HfZrO4 (space group Pc), N on O's site next to W on Hf's site, polar orthorhombic phase, Hf and Zr in alternate (001) planes, charge -1, spin 1, on the O site with 2 Hf and 2 Zr at a mean 2.19 Å, about C1 symmetry, nucleus: Zr with 6 O at 2.11 to 2.33 Å and 1 N at 2.18 Å, 3.35 Å from the atom with the most spin by DD-PBE0 on HSE06 geometries (remark: not checked against measurements) → ⁹¹Zr quadrupole coupling constant CQ 29.9 MHz
Ir(100) slab, initially bare, with O surface coverage of 20.4 atoms per square nanometre, 1.18 nm² slab cell by r²SCAN+rVV10 (remark: a rebuilt layer, which a real surface needn't reach; from a provisional projection; r2SCAN+rVV10's magnetism here may be an artefact; this coverage is unstable against its neighbours, or a lower structure was missed) → average ICOHP of the O-Ir bonds for added O coordinated to 2 Ir -5.10 eV, mean O-Ir bond order (ICOBI) for added O bonded to 2 Ir 0.65